* Na6Bi2SC4O16 in Fd-3: TM (remark: doubtful: it includes the strain energy of another functional's geometry) formation energy from the elements -1.6 eV per atom
* SrZn2F6 in C2/m: PBEsol formation energy from the elements -2.8 eV per atom
* ZrCdAl2 in P4/mmm: r2SCAN+rVV10 (remark: doubtful: it includes the strain energy of another functional's geometry) formation energy from the elements -0.4 eV per atom
* Ga<sub>5</sub>N<sub>2</sub>P<sub>2</sub>As in No. 20: WC (remark: doubtful: it includes the strain energy of another functional's geometry) formation energy from the elements -0.2 eV per atom
* LuScTe<sub>2</sub> in No. 164: PET-OMat-S (machine-learned potential) formation energy from the elements -1.1 eV per atom
* MnIr<sub>2</sub>Al<sub>4</sub> in No. 166: MACE-MPA-0 (machine-learned potential) formation energy from the elements -0.7 eV per atom
* Ba<sub>4</sub>TiRu<sub>3</sub>O<sub>12</sub> in No. 166: r2SCAN formation energy from the elements -2.4 eV per atom
* FePdB<sub>2</sub> in No. 74: MACE-MPA-0 (machine-learned potential) formation energy from the elements -0.1 eV per atom
* HgSbAs in No. 156: RPA@r2SCAN (remark: doubtful: it includes the strain energy of another functional's geometry) formation energy from the elements 0.1 eV per atom
* CaGe<sub>2</sub>P<sub>2</sub> in No. 166: r2SCAN+rVV10 (remark: doubtful: it includes the strain energy of another functional's geometry) formation energy from the elements -0.5 eV per atom
* NiAgSn<sub>6</sub> in No. 143: HSE06 (remark: doubtful: it includes the strain energy of another functional's geometry) formation energy from the elements 0.1 eV per atom
* BaZnAlGa<sub>2</sub> in No. 44: HSE06 formation energy from the elements -0.4 eV per atom
* MnFe<sub>2</sub>CoNi in No. 42: HSE06 (remark: doubtful: it includes the strain energy of another functional's geometry) formation energy from the elements 0.2 eV per atom
* TaFe<sub>2</sub>Al in No. 123: RPA@PBEsol (remark: doubtful: it includes the strain energy of another functional's geometry) formation energy from the elements -0.3 eV per atom
* BaCoSn<sub>3</sub> in No. 107: MS1 (remark: doubtful: it includes the strain energy of another functional's geometry) formation energy from the elements -0.4 eV per atom
* Sc<sub>3</sub>Pd<sub>2</sub>Zn<sub>3</sub>Ga in No. 174: r2SCAN+SOC formation energy from the elements -0.7 eV per atom